{"compound": "AlScY6N8", "space_group": "P2/m", "system": "neutral N vacancy (V_N) (site 1 of 4), 32-atom supercell, referenced to the pure elements", "method": "r2SCAN meta-GGA", "formation energy [eV]": 3.2}
{"compound": "BaCu2GaSe4", "space_group": "I-42m", "system": "neutral Ga-on-Cu antisite, 32-atom cell, from the pure elements", "method": "HSE06 hybrid DFT", "remark": "doubtful: it includes the strain energy of another functional's geometry", "formation energy [eV]": -1.6}
{"compound": "AuPt3", "space_group": "R-3m", "system": "neutral B interstitial (B_i), in the platinum-rich limit, using a cell of 36 atoms", "method": "r2SCAN+SOC", "remark": "doubtful: it includes the strain energy of another functional's geometry", "formation energy [eV]": -0.5}
{"compound": "Hf3S2SeTe3", "space_group": "Cm", "system": "neutral Hf vacancy (V_Hf) (next to 3 S, 2 Se and 1 Te), 27-atom supercell, referenced to the pure elements", "method": "DFT-LDA", "remark": "doubtful: it includes the strain energy of another functional's geometry", "formation energy [eV]": 5.2}
{"compound": "Al3Zr2Hf2", "space_group": "Cmmm", "system": "neutral C interstitial (C_i), 28-atom supercell, referenced to the pure elements", "method": "LAK", "remark": "doubtful: it includes the strain energy of another functional's geometry", "formation energy [eV]": 1.7}
{"compound": "AlAg5Au2", "space_group": "Pbam", "system": "neutral Ag antisite on the Al site (Ag_Al), 32-atom supercell, referenced to the pure elements", "method": "PET-MAD-S 1.6 (machine-learned potential)", "formation energy [eV]": 0.3}
{"compound": "Sc4IrCo2", "space_group": "R-3m", "system": "neutral Co vacancy, 28-atom cell, from the pure elements", "method": "r2SCAN meta-GGA", "formation energy [eV]": 0.4}
{"compound": "ZrCuBr6", "space_group": "C2", "system": "neutral H interstitial (H_i), 32-atom supercell, referenced to the pure elements", "method": "BEEF-vdW", "remark": "doubtful: it includes the strain energy of another functional's geometry", "formation energy [eV]": 0.1}
{"compound": "Cd7HgS7Se", "space_group": "Cm", "system": "neutral S vacancy (site 4 of 5), 32-atom cell, from the pure elements", "method": "MACE-MPA-0+D3(BJ) (machine-learned potential)", "formation energy [eV]": 2.7}
{"compound": "ZnLa3O", "space_group": "Imma", "system": "neutral La vacancy (V_La) (13-fold site), 30-atom supercell, referenced to the pure elements", "method": "r2SCAN+rVV10", "remark": "doubtful: a label or description may not fit the structure that was computed", "formation energy [eV]": 1.3}
{"compound": "Hf6Zr2C3N5", "space_group": "Cm", "system": "neutral Zr-on-Hf antisite (site 1 of 6), 48-atom cell, from the pure elements", "method": "r2SCAN+D3(BJ)", "remark": "doubtful: it includes the strain energy of another functional's geometry", "formation energy [eV]": -0.2}
{"compound": "VNb3TaN5", "space_group": "P3m1", "system": "neutral N vacancy (Vac_N) (site 4 of 5), 40-atom supercell, referenced to the pure elements", "method": "DFT (PBEsol)", "formation energy [eV]": 4.7}
{"compound": "Ni8PdPt6", "space_group": "C2/m", "system": "neutral Ni antisite on the Pt site (Ni_Pt) (site 1 of 2), 30-atom supercell, referenced to the pure elements", "method": "PET-OMat-S (machine-learned potential)", "formation energy [eV]": 0.2}
{"compound": "AlIrF6", "space_group": "R-3", "system": "neutral F vacancy (V_F), 32-atom supercell, referenced to the pure elements", "method": "HSE06 hybrid DFT", "formation energy [eV]": 4.7}
{"compound": "MoTiBa2O6", "space_group": "I4/mmm", "system": "neutral O vacancy (V_O), 30-atom supercell, referenced to the pure elements", "method": "DFT (PBEsol)", "formation energy [eV]": 5.8}
{"compound": "Co4Fe3", "space_group": "I4/mmm", "system": "neutral C interstitial (C_i), in the iron-rich limit, using a cell of 35 atoms", "method": "DFT (PBEsol)", "formation energy [eV]": 1.1}
{"compound": "Co8NbTa2Ti", "space_group": "Pmm2", "system": "neutral Co vacancy (V_Co) (site 3 of 4), 24-atom supercell, referenced to the pure elements", "method": "DFT (PBEsol)", "formation energy [eV]": 2.2}
{"compound": "HgZn5S4Se2", "space_group": "P1", "system": "neutral S vacancy (site 4 of 4), 24-atom cell, from the pure elements", "method": "DFT (PBEsol)", "formation energy [eV]": 2.0}
{"compound": "Sn3Au8Ca3", "space_group": "P-1", "system": "neutral Sn antisite on the Ca site (Sn_Ca) (next to 12 Au and 4 Sn), 28-atom supercell, referenced to the pure elements", "method": "HSE06 hybrid DFT", "remark": "doubtful: it includes the strain energy of another functional's geometry", "formation energy [eV]": 2.4}
{"compound": "AlCuV", "space_group": "I4mm", "system": "neutral vanadium vacancy (Vac_V), 27-atom supercell, referenced to the pure elements", "method": "DFT-LDA", "remark": "doubtful: it includes the strain energy of another functional's geometry", "formation energy [eV]": 2.0}
{"compound": "In2Pt8P", "space_group": "P4/mmm", "system": "neutral In interstitial (In_i), 33-atom supercell, referenced to the pure elements", "method": "mBEEF", "remark": "doubtful: it includes the strain energy of another functional's geometry", "formation energy [eV]": 2.4}
{"compound": "Al3InAs4", "space_group": "I212121", "system": "neutral Li interstitial (Li_i), 32-atom supercell, referenced to the pure elements", "method": "r2SCAN meta-GGA", "formation energy [eV]": 0.5}
{"compound": "Co3MnSe4", "space_group": "P-43m", "system": "neutral Se antisite on the Co site (Se_Co), 32-atom supercell, referenced to the pure elements", "method": "r2SCAN meta-GGA", "formation energy [eV]": 0.9}
{"compound": "RhIrSr6", "space_group": "Amm2", "system": "neutral Sr vacancy (V_Sr) (site 3 of 4), 24-atom supercell, referenced to the pure elements", "method": "r2SCAN+D3(BJ)-ATM+SOC", "remark": "doubtful: it includes the strain energy of another functional's geometry", "formation energy [eV]": 1.5}